Computed values

With DFT-r2SCAN, we obtain for YZrO3 (space group C2) a volume of 13.8 Å³ per atom.
Calculations on tetragonal Li4CuHgGe2 (space group P-4m2, No. 115) with r2SCAN+rVV10 yield a volume of 14.4 Å³ per atom.
With DFT-r2SCAN, we obtain for trigonal KTaO2F (space group P3_121, No. 152) a volume of 13.5 Å³ per atom.
With DFT-r2SCAN, we obtain for hexagonal Mg7Si2B10 (space group P-6m2, No. 187) a volume of 11.2 Å³ per atom.
Calculations on orthorhombic Ba5O3Se2 (space group Immm, No. 71) with r2SCAN+rVV10 yield a volume of 27.3 Å³ per atom.
Calculations on cubic Ni7Pt (space group Fm-3m, No. 225) with DFT-r2SCAN yield a volume of 11.3 Å³ per atom.
Calculations on monoclinic Cs2GaAlSe4 (space group C2, No. 5) with DFT-r2SCAN yield a volume of 34.9 Å³ per atom.
Calculations on orthorhombic TaMo (space group Cmmm, No. 65) with DFT-r2SCAN yield a volume of 16.6 Å³ per atom.